Q: What does rMS-RPBEl give for Ru7Ti2 (space group Fmmm)?
A: The density of states within about 0.2 eV of the Fermi level is 1.233 states/eV per atom.

Q: What does LDA give for Ru2ReY2 (space group Immm)?
A: The density of states within about 0.2 eV of the Fermi level is 0.665 states/eV per atom.